Simulation summary

Formula; Space group; Method; RPA-calculated compound formation energy ΔEf per Tl [eV]
YTl; Cmcm; derived from the RPA on formation and cohesion (on PBEsol's orbitals); -0.89